Simulation summary

[HSE] Al4CO4 (Cmc2_1, No. 36), +1% biaxial strain in the (001) plane, other dimensions held: calculated band gap = 5.13 eV
[r²SCAN+D3(BJ)-ATM] NbV3CN3 (P3m1, No. 156): formation energy from the elements = -1.04 eV atom⁻¹
[GGA-PBEsol] KB3S5 (P1), +1.2% uniaxial strain along [010] (remark: without LO-TO splitting): highest Γ-point phonon frequency = 957 1/cm
[HSE12s] Sn2Hg4Se5Te (P3m1): calculated band gap = 0.00 eV
[SevenNet-0 (machine-learned potential)] ordered K0.5Rb0.5GaTe2 (I422, No. 97): isotropic shear modulus μ (Hill approximation) = 5.92 GPa, Hill-averaged Young's modulus = 15.63 GPa, highest zone-center phonon frequency of the computed cell = 199.4 1/cm, excess enthalpy over a mechanical mixture of I4/mcm RbGaTe2 and I4/mcm KGaTe2 = 1.602 meV per atom, ν (Hill average) = 0.319, polycrystalline longitudinal sound velocity = 2.193 km/s
[vdW-DF] MgGeP2 (I-42d, No. 122): formation energy from the elements = -0.37 eV atom⁻¹
[r²SCAN] ordered Mg0.5Hg0.5S (R-3m, No. 166): formation energy from the elements = -0.88 eV atom⁻¹
[r²SCAN+rVV10] MgNi2Al (P4/mmm, No. 123): product of resistivity and electron mean free path in the ab plane = 7.953 10⁻¹⁶ Ω m², out-of-plane (c-axis) ρλ product = 8.426 10⁻¹⁶ Ω m²